First-principles data

monoclinic SnSi4Ge4C (space group Cm) by vdW-DF3-opt1 (remark: doubtful: it includes the strain energy of another functional's geometry) -> ΔH_f 0.19 eV per atom
monoclinic Tl2Al2Se3Te (space group Pm) by DFT-LDA (remark: doubtful: it includes the strain energy of another functional's geometry) -> ΔH_f -0.41 eV per atom
tetragonal MgScSi6 (space group P4/mmm) by DFT (r2SCAN) -> ΔH_f 0.14 eV per atom
Au2SiSe2S (space group Cmc21) by hybrid DFT (HSE06) (remark: doubtful: it relaxed to a cell whose proportions differ from the given one's by over 8%) -> ΔH_f -0.33 eV per atom
tetragonal HfAgZn6 (space group P4/mmm) by PET-MAD-S 1.6 (machine-learned potential) -> ΔH_f -0.13 eV per atom
orthorhombic NiSb2O6 (space group Cmmm) by DFT (r2SCAN) -> ΔH_f -1.51 eV per atom
cubic SrBaZrVO6 (space group F-43m) by TPSS (remark: doubtful: it includes the strain energy of another functional's geometry) -> ΔH_f -3.05 eV per atom
MgScGa6 (space group P4/mmm) by LAK (remark: doubtful: it includes the strain energy of another functional's geometry) -> ΔH_f -0.21 eV per atom
AuCuSO (space group R3m) by MACE-MPA-0 (machine-learned potential) -> ΔH_f 0.03 eV per atom
MoCo2PtSi5 (space group Cm) by MACE-MPA-0 (machine-learned potential) -> ΔH_f -0.35 eV per atom
HfV3Mg2C2 (space group P3m1) by DFT (r2SCAN) -> ΔH_f -0.34 eV per atom
rhombohedral Rb3K2AgSb2 (space group R-3m) by DFT (PBEsol) -> ΔH_f -0.39 eV per atom